V_O defect in amorphous In-Ga-Zn oxide, In/Ga/Zn = 2/1/2, 161-atom sample no. 4, Fermi level at the conduction band minimum, against ½O2
functional: DD-PBE0
remark: a learned potential made the glass; not checked against measurements; corrected for the glass's own relaxation
minimum formation energy among the sites for charge +2: 2.41 eV

oxygen vacancy (V_O) in low-density amorphous InGaZnO4 (ρ = 5.53 g/cm³), 168-atom sample no. 5, Fermi level at the conduction band minimum, against ½O2
functional: HISS
remark: a learned potential made the glass; not checked against measurements; corrected for the glass's own relaxation
minimum formation energy among the sites for charge +2: 3.64 eV

a-In-Ga-Zn-O (In:Ga:Zn = 2:1:1) containing an H_i defect, 171-atom sample no. 1, Fermi level at the conduction band minimum, against ½H2
functional: HSE06 (relaxed in HSE06)
remark: a learned potential made the glass; not checked against measurements; includes a lasting rearrangement of the glass
lowest formation energy over all sites for a hydroxyl next to two trapped electrons at charge -1: 0.02 eV

a-In-Ga-Zn-O (In:Ga:Zn = 1:3:6) containing an H_i defect, 154-atom sample no. 8, Fermi level at the conduction band minimum, against ½H2
functional: HISS
remark: a learned potential made the glass; not checked against measurements
minimum formation energy among the sites for charge +1: -0.49 eV
formation energy at the most stable site in charge state -1 (hydride only at charge -1): 0.11 eV

V_O defect in amorphous In-Ga-Zn oxide, In/Ga/Zn = 1/4/1, 174-atom sample no. 8, Fermi level at the conduction band minimum, against ½O2
functional: HISS
remark: a learned potential made the glass; not checked against measurements
minimum formation energy among the sites for charge +2: 3.76 eV
minimum formation energy among the sites for charge 0: 2.90 eV

interstitial H in amorphous Ga-Zn oxide (Ga:Zn = 1:5), 150-atom sample no. 3, Fermi level at the conduction band minimum, against ½H2
functional: DD-PBE0
remark: a learned potential made the glass; not checked against measurements
minimum formation energy among the sites for charge +1: -0.23 eV
formation energy at the most stable site in charge state -1 (hydride only at charge -1): -0.01 eV
lowest formation energy over all sites for a hydroxyl next to two trapped electrons at charge -1: -0.19 eV

V_O defect in amorphous In-Ga-Zn oxide, In/Ga/Zn = 4/1/1, 174-atom sample no. 7, Fermi level at the conduction band minimum, against ½O2
functional: HSE06 (relaxed in HSE06)
remark: a learned potential made the glass; not checked against measurements
minimum formation energy among the sites for charge +2: 1.81 eV

H interstitial in amorphous In-Zn-O (In:Zn = 1:2), 156-atom sample no. 1, Fermi level at the conduction band minimum, against ½H2
functional: HISS
remark: a learned potential made the glass; not checked against measurements; includes a lasting rearrangement of the glass
lowest formation energy over all sites for a hydroxyl next to two trapped electrons at charge -1: 0.37 eV